Calculated properties

InAlS3 (R3c, no. 161), (11-20)-oriented surface, t_film = 12.7 Å | DFT (PBE) | electron affinity: 4.9 eV